{"formula": "CsK4LiBi2", "sg": "P3m1", "xc": "HSEsol", "theoretical energy band gap [eV]": 0.33}
{"formula": "Mg2Ir3Ga", "sg": "R-3m", "xc": "optB88-vdW+SOC", "theoretical energy band gap [eV]": 0.00}
{"formula": "Cr2Pd3Pt5", "sg": "Pm", "case": "spin-unpolarized", "xc": "PBEsol", "theoretical energy band gap [eV]": 0.00}
{"formula": "WInO4", "sg": "Cmmm", "case": "uniaxial strain ∥ [010]: +2%, transverse dimensions constant", "xc": "AM05", "theoretical energy band gap [eV]": 0.00}
{"formula": "Ca2CuF8", "sg": "C2/m", "xc": "PBEsol", "remark": "doubtful: the gap is so narrow that the bands may be crossed or inverted", "theoretical energy band gap [eV]": 0.06}
{"formula": "wolframite-type indium orthovanadate", "sg": "P2/c", "case": "(001)-plane biaxial strain: +0.8%", "xc": "PBEsol", "theoretical energy band gap [eV]": 1.64}
{"formula": "InAl4P4Sb", "sg": "R3m", "case": "(0001)-plane biaxial strain: +3%", "xc": "Hartree-Fock", "theoretical energy band gap [eV]": 6.44}
{"formula": "O1-NiO2", "sg": "P-3m1", "case": "+2.25% shear strain between [11-20] and [1-100]", "xc": "DD-r2SCANH", "remark": "doubtful: the k-points may have missed a band edge, or a crossing of bands", "theoretical energy band gap [eV]": 2.18}
{"formula": "Cd2Hg6S5Se3", "sg": "P3m1", "xc": "r²SCAN", "theoretical energy band gap [eV]": 0.00}
{"formula": "Sr2Cu2CdO2Se2", "sg": "I4/mmm", "xc": "HSE06", "theoretical energy band gap [eV]": 1.25}
{"formula": "Pb3GeSe4", "sg": "I4/mmm", "case": "cell parameters taken from Pb3SnSe4", "xc": "HSE06", "theoretical energy band gap [eV]": 0.66}
{"formula": "Ti4N3", "sg": "R-3m", "xc": "SCAN", "theoretical energy band gap [eV]": 0.00}